crystal & space group & method & result \\
\hline
ordered BiSb₀.₅As₁.₅ & Pmmn & r2SCAN+rVV10 & interband ε2 at 0.5 eV 335; interband ε2 at 0.75 eV 317; interband ε2 at 1 eV 136; interband ε2 at 1.25 eV 77; interband ε2 at 1.5 eV 51; interband ε2 at 2 eV 20 \\
BaCa2Mg & P4mm & r²SCAN & barium 5p occupation number per atom 6.0; EF-referenced center of mass of the occupied Ba 5p partial DOS -14.41 eV \\
C₁₇H₁₄N₂O₂ & P1̄ & r2SCAN+rVV10 shifted to the HSE06 gap & long-wavelength index of refraction 1.81; electronic contribution to the dielectric constant 3.27; n at 589 nm 1.87; long-wavelength Δn 0.281; Δn(589 nm) 0.312; V-number 17 \\
La₁₆Ni₈O₃₃ & I4̄ & r2SCAN+U & mean La Bader volume 18.0 Å³; mean Ni Bader volume 8.0 Å³; mean O Bader volume 12.5 Å³ \\
YBiO3 & C2/c & r²SCAN & oxygen 2p occupation number per atom 5.0; occupied O 2p band centre relative to the VBM -1.71 eV \\
Ba2LaRuO6 & R-3 & r²SCAN & magnetic moment 0.00 Bohr magnetons per atom \\
CuAu-ordered GaSb₀.₅As₀.₅ & - & r2SCAN+rVV10 & EFG Vzz (Ga) -1.10 ×10²¹ V/m²; Ga-site field-gradient asymmetry parameter 0.43; unsigned quadrupole coupling constant (QCC) of Ga 4.55 MHz; highest-frequency Ga NQR line 2.34 MHz; EFG Vzz (Sb) 3.07 ×10²¹ V/m²; Sb-site field-gradient asymmetry parameter 0.00 \\
WMo2Te2Se4 & P3m1 & r2SCAN+rVV10 & mean Bader charge on tungsten atoms 1.19 e; mean Bader charge on molybdenum atoms 0.85 e; mean Bader charge on tellurium atoms -0.30 e; mean Bader charge on selenium atoms -0.57 e \\